Simulation summary

We ran DD-PBE0 on HSE06 geometries on Ir_Ga in hexagonal gallium mononitride (charge -1, spin 3/2, about C3v symmetry, nucleus: Ga with 4 N at 1.95 Å, 5.25 Å from the atom with the most spin) (remark: the isotropic part lacks core polarization) and found that its ⁶⁹Ga isotropic hyperfine coupling is 7.25 MHz and its dipolar hyperfine coupling T(⁶⁹Ga) (A∥ = A_iso + 2T) is 0.46 MHz.